## La3CuGe2 in Pnma
DFT (r2SCAN) results
formation enthalpy: -0.77 eV atom⁻¹

## Tl3NdY2Se6 (thallium neodymium yttrium selenide) in No. 12
r2SCAN+rVV10 results
formation enthalpy: -1.60 eV atom⁻¹

## Ta3VMo2 intermetallic in No. 123
DFT (r2SCAN) results
formation enthalpy: -0.14 eV atom⁻¹

## C10H12CoN2O8S2 in C2/c
r2SCAN+rVV10 results
formation enthalpy: -0.52 eV atom⁻¹

## Cu5ZnGe in C2/c
DFT (r2SCAN) results
formation enthalpy: 0.01 eV atom⁻¹

## MnNi7 in Fm-3m
DFT (r2SCAN) results
formation enthalpy: -0.08 eV atom⁻¹

## Ca5Au6 intermetallic in No. 71
DFT (r2SCAN) results
formation enthalpy: -0.72 eV atom⁻¹

## NiPo2 in No. 164
r2SCAN+rVV10 results
formation enthalpy: -0.09 eV atom⁻¹

## Sr3MgAl intermetallic in No. 63
DFT (r2SCAN) results
formation enthalpy: -0.08 eV atom⁻¹

## RhPt5Zn6 in P2/m
DFT (r2SCAN) results
formation enthalpy: -0.60 eV atom⁻¹

## RhPd2Be3 intermetallic in No. 123
DFT (r2SCAN) results
formation enthalpy: -0.66 eV atom⁻¹

## Na4BaPd3F12 (sodium barium palladium fluoride) in No. 204
DFT (r2SCAN) results
formation enthalpy: -2.47 eV atom⁻¹